YGaAl3N5 (Imm2, orthorhombic) was studied in PBEsol (remark: without LO-TO splitting), where its highest phonon wavenumber at q = 0 (without LO–TO splitting) equals 770 cm-1.

MgZn2S3 (P3m1, trigonal) (1 GPa) was studied in PBEsol (remark: without LO-TO splitting), where its highest phonon wavenumber at q = 0 (without LO–TO splitting) equals 387 cm-1.

Within EAM (force field), Pt4AgTiCu4 (Pmmm, orthorhombic) (20 GPa) (remark: without LO-TO splitting) is found to have a highest phonon wavenumber at q = 0 (without LO–TO splitting) of 301 cm-1.

RuCoNiAl3 (P4mm, tetragonal) ((110)-plane biaxial strain: +2%) was studied in r2SCAN (remark: without LO-TO splitting), where its highest phonon wavenumber at q = 0 (without LO–TO splitting) equals 382 cm-1.

Within r2SCAN, Fe2RuZn3 (P4/mmm, tetragonal) (fixed Fe2RuAl3 cell) (remark: doubtful: it relaxed to a cell whose proportions differ from the given one's by over 8%; without LO-TO splitting) is found to have a highest phonon wavenumber at q = 0 (without LO–TO splitting) of 260 cm-1.

Within HSEsol, Rh2In2Sn (P-3m1, trigonal) (remark: without LO-TO splitting) is found to have a highest phonon wavenumber at q = 0 (without LO–TO splitting) of 206 cm-1.

Within N12, HfAg2 (P6/mmm, hexagonal) (remark: without LO-TO splitting) is found to have a highest phonon wavenumber at q = 0 (without LO–TO splitting) of 183 cm-1.

Sc2RuPt (P4/mmm) (+3% biaxial strain in the (100) plane, other dimensions held) was studied in PBEsol (remark: without LO-TO splitting), where its highest phonon wavenumber at q = 0 (without LO–TO splitting) equals 305 cm-1.

Y2Se3 (C2/c) was studied in r2SCAN (remark: without LO-TO splitting), where its highest phonon wavenumber at q = 0 (without LO–TO splitting) equals 230 cm-1.

Within SOGGA, Na2GeN2 (I4/mmm) (+0.75% biaxial strain in the (100) plane) (remark: without LO-TO splitting) is found to have a highest phonon wavenumber at q = 0 (without LO–TO splitting) of 948 cm-1.

Within MACE-MPA-0 (machine-learned potential), TaNb3As2P2 (Cm, monoclinic) (remark: without LO-TO splitting) is found to have a highest phonon wavenumber at q = 0 (without LO–TO splitting) of 308 cm-1.

Pt3Li2 (P-3m1) was studied in PET-MAD-S 1.6 (machine-learned potential) (remark: without LO-TO splitting), where its highest phonon wavenumber at q = 0 (without LO–TO splitting) equals 439 cm-1.